Calculated properties

| formula | space group | method | net moment per magnetic atom with spins free to turn [μB] |
|---|---|---|---|
| Fe₁₁O₁₂ | No. 2 | r²SCAN+U | 0.00 |